amorphous mixed oxide of indium, gallium and zinc in the atomic proportions 2:1:1, Ga atom (with a share of the trapped electrons; neighbours O at 1.85, 1.85 and 1.97 Å; nearest metal In at 2.77 Å; 5.24 Å from the defect) at interstitial H (charge -1; as a hydroxyl; nearest metals Ga at 2.4 Å, Zn at 2.6 Å, Ga at 2.6 Å, Ga at 2.6 Å and In at 2.9 Å) / DFT (r2SCAN) (remark: not checked against measurements; a learned potential made the glass; the structure isn't a minimum in HSE06; metals trap two of the electrons, and in HSE06 such forms are almost never as stable as charge +1; includes a lasting rearrangement of the glass; without the cell's charged background, about 0.2 eV higher per unit of positive charge; with the core hole its sign may differ) / initial-state Ga 1s binding-energy shift (relative to its element's mean in the defect-free film) 0.34 eV / initial-state Ga 1s binding-energy shift (relative to the same atom without the defect) 0.49 eV
wurtzite Zn0.67Mg0.33O with Ce on 2.08% of the cation sites and compensating vacancies on 2.08% of the cation sites, stress-free, one quasi-random Zn30Mg16CeO48 cell / DFT (r2SCAN) (remark: not checked against measurements) / electromechanical coupling kt² 12.5 %
step in which adsorbed IrF6 and adsorbed Si react to give adsorbed IrF5 and adsorbed SiF on Ir(111) / rev-vdW-DF2 / Ir-F distance in the transition state (breaking bond) 2.32 Å / F-Si distance in the transition state (forming bond) 2.35 Å / magnitude of the transition state's imaginary frequency (rigid slab) 149 cm-1 / net Bader charge on the adsorbate in the transition state -0.37 e / zero-point correction to the forward barrier -0.03 eV
a-Si3N4 with an areal density of 4.3 per nm² for NH2 and 4.3 per nm² for NH, reaction N-H* + HfCp(NMe2)3 → N-Hf(C5H5)(NMe2)2* + HNMe2 (HfCp(NMe2)3 = (cyclopentadienyl)tris(dimethylamido)hafnium) at a full inhibitor layer of butanal (bound by butanal → C4H8O*; 0.9 per nm²), supercell area 1.16 nm², p_gas = 10 Pa / transition-state theory on HSE06-D3(BJ)//r²SCAN+rVV10 (remark: not checked against measurements; its edge-sharing tetrahedra may be unusually reactive; one patch of a glass that a learned potential made; the slab has a lower form; with estimated vibrations) / log10 of the net rate per site in s⁻¹, ignoring competing reactions (150 °C) 1.4 / log10 of the net rate per site in s⁻¹, ignoring competing reactions (250 °C) 0.3 / log10 of the net rate per site in s⁻¹, ignoring competing reactions (350 °C) -0.4
gas-phase dissociation SnMe2(iPr)⁺ → SnMe(iPr) + CH3⁺ / ωB97M-V//ωB97X-D3(BJ) (remark: not checked against measurements) / dissociation energy at 0 K 5.27 eV
F adsorbed on clean InP(110), coverage 10.9 nm⁻², removal of one surface atom as InF3(g), in-plane supercell area: 1.47 nm2 / rev-vdW-DF2//r²SCAN+rVV10 (remark: not checked against measurements; a rebuilt layer, which a real surface needn't reach; an upper bound) / removal energy (at the easiest site found, with any ligands taken from the surface) 3.52 eV
polycrystalline IrAl (CsCl prototype) BEOL interconnect line with a 1 nm non-conducting liner, trench twice as deep as wide, 295 K, diffuse walls, grain length three times the conductor's width / PBEsol + a Boltzmann-Landauer line model (remark: not checked against measurements; some of the line model's inputs missed their lab checks; the grain boundaries' resistance may not be converged) / resistance per length (12 nm wide trench) 2050 Ω/μm
atomic N adsorbed on hydroxylated α-Al2O3(0001), with 15.3 bridging OH per nm², coverage 0.73 per nm², reacted: NH (with H from the surface, on O) / rev-vdW-DF2//r²SCAN+rVV10 (remark: not checked against measurements; other products may be lower) / reactive adsorption energy from the gas (negative if exothermic) -2.25 eV
TiO2 in the rutile structure with Hf occupying 1 of the Ti sites in 8 formula units, (001) film at +2% biaxial strain, space group C2, the ideal rutile cell's axes a ≤ b, single domain at 0 K and fixed strain / DFT (LDA) (remark: the same calculation in r2SCAN+rVV10 missed its lab check; functionals disagree on how polar it is; the cell is polar, so this may be a frozen ferroelectric's response; undoped rutile TiO2 comes out much too soft) / permittivity between fields of ±1 MV/cm (normal to the film) 197 / polarization induced by 1 MV/cm (normal to the film) 17.34 μC/cm² / energy density stored at 1 MV/cm (normal to the film) 8.37 J/cm³
amorphous mixed oxide of indium, gallium and zinc in the atomic proportions 1:3:2, In atom (bonded to 6 O; 3.71 Å from the defect) at an O vacancy (charge 0; the missing O was bonded to 1 In and 3 Ga; nearest metals Ga at 1.4 Å, Ga at 1.5 Å, Ga at 2.4 Å, In at 2.4 Å and Ga at 3.2 Å) / DFT (r2SCAN) (remark: such values missed their lab check, which had only other elements; a learned potential made the glass) / quadrupole coupling C_Q of ¹¹⁵In 183 MHz / field-gradient asymmetry η 0.32
bare Mo(110) surface, MoCl5 adsorbed on a full inhibitor layer of pyrrole (bound by pyrrole → C4H4N* + ½ H2; 4.6 per nm²), less one molecule per cell,, 1.54 nm² periodic slab model / r²SCAN+rVV10 (remark: the inhibitors move aside, over an unknown barrier) / shortest distance from the molecule's Cl to the surface's Mo 2.43 Å / shortest distance from the molecule's Mo to an inhibitor's N 2.17 Å / height of the precursor's Mo above the undisturbed layer's top heavy atom -0.5 Å / net Bader charge of the adsorbed molecule -1.18 e
bare amorphous InGaZnO4, C atom (bonded to 3 H and N; one of 6 alike) of intact adsorbed HfCp(NMe2)3, coverage 0.86 per nm² / r²SCAN+rVV10 (remark: one small patch, and a learned potential made the glass) / shortest bond length C-H 1.08 Å / longest bond length C-H 1.10 Å / bond length C-N 1.48 Å / height above the adsorbate-free surface's top heavy atom 1.2 Å